Task: estimate the r2SCANh result for W$_{11}$Zn$_{12}$TeO$_{48}$ (#5).
Answer: atomic volume 10.9 A^3/atom

Q: What does r²SCAN give for Rh$_{16}$Sr$_{8}$B$_{16}$F (#5) (no spin)?
A: The atomic volume is 14.9 A^3/atom.

Task: estimate the r²SCAN result for V$_{7}$Ta$_{3}$Si$_{6}$ (#8).
Answer: atomic volume 13.8 A^3/atom

Task: estimate the r²SCAN result for LaGaGe (P3m1).
Answer: atomic volume 23.7 A^3/atom